- Se$_2$S (P2$_1$/c), temperature: 900, bands: hse06, carriers: electrons, doping: 19: derived from AMSET without the carriers' screening of phonons (r2SCAN's bands fitted to HSE06's, with spin-orbit coupling), and from the phonons' Boltzmann equation (r2SCAN+rVV10) ZT_max (n-type, T = 900 K, κ$_{ph}$ scaled from 300 K) 1.41
- AgScTe2 (P63mc), temperature: 900, bands: hse06, carriers: electrons, doping: 19: derived from AMSET without the carriers' screening of phonons (r2SCAN's bands fitted to HSE06's, with spin-orbit coupling), and from the phonons' Boltzmann equation (r2SCAN) ZT_max (n-type, T = 900 K, κ$_{ph}$ scaled from 300 K) 2.78
- MgCd$_7$Te$_{16}$ (P$\bar{1}$), temperature: 300: derived from AMSET without the carriers' screening of phonons (r2SCAN's bands fitted to HSE06's, with spin-orbit coupling), and from the phonons' Boltzmann equation (r2SCAN+rVV10) ZT_max (n-type, T = 900 K, κ$_{ph}$ scaled from 300 K) 2.08
- Zn$_2$GeSe$_4$ (I$\bar{4}$2m), temperature: 300: derived from AMSET without the carriers' screening of phonons (r2SCAN's bands fitted to HSE06's, with spin-orbit coupling), and from the phonons' Boltzmann equation (r2SCAN) ZT_max (n-type, T = 900 K, κ$_{ph}$ scaled from 300 K) 0.29
- SiTe$_2$ (Fdd2), temperature: 300: derived from AMSET without the carriers' screening of phonons (r2SCAN's bands fitted to HSE06's, with spin-orbit coupling), and from the phonons' Boltzmann equation (r2SCAN) ZT_max (n-type, T = 900 K, κ$_{ph}$ scaled from 300 K) 2.41
- InO (I4/mmm), temperature: 300: derived from AMSET without the carriers' screening of phonons (r2SCAN's bands fitted to HSE06's, with spin-orbit coupling), and from the phonons' Boltzmann equation (r2SCAN) ZT_max (n-type, T = 900 K, κ$_{ph}$ scaled from 300 K) 0.050
- CsCu$_3$O$_2$ (P$\bar{3}$m1), temperature: 300: derived from AMSET without the carriers' screening of phonons (r2SCAN's bands fitted to HSE06's, with spin-orbit coupling), and from the phonons' Boltzmann equation (r2SCAN+U) ZT_max (n-type, T = 900 K, κ$_{ph}$ scaled from 300 K) 0.96
- Ba$_2$CeS$_4$ (Pbam): derived from AMSET without the carriers' screening of phonons (r2SCAN's bands fitted to HSE06's, with spin-orbit coupling), and from the phonons' Boltzmann equation (r2SCAN+rVV10) ZT_max (n-type, T = 900 K, κ$_{ph}$ scaled from 300 K) 0.040
- LaOS (Cmce): derived from AMSET without the carriers' screening of phonons (r2SCAN's bands fitted to HSE06's, with spin-orbit coupling), and from the phonons' Boltzmann equation (r2SCAN) ZT_max (n-type, T = 900 K, κ$_{ph}$ scaled from 300 K) 0.59
- SnGeSeS (Pmc2$_1$): derived from AMSET without the carriers' screening of phonons (r2SCAN's bands fitted to HSE06's, with spin-orbit coupling), and from the phonons' Boltzmann equation (r2SCAN+rVV10) ZT_max (n-type, T = 900 K, κ$_{ph}$ scaled from 300 K) 1.18
- YCuZnAs2 (P3m1), temperature: 300: derived from AMSET without the carriers' screening of phonons (r2SCAN's bands fitted to HSE06's, with spin-orbit coupling), and from the phonons' Boltzmann equation (r2SCAN) ZT_max (n-type, T = 900 K, κ$_{ph}$ scaled from 300 K) 1.80
- orthorhombic SnWO$_4$, temperature: 300: derived from AMSET without the carriers' screening of phonons (r2SCAN's bands fitted to HSE06's, with spin-orbit coupling), and from the phonons' Boltzmann equation (r2SCAN+U) ZT_max (n-type, T = 900 K, κ$_{ph}$ scaled from 300 K) 0.29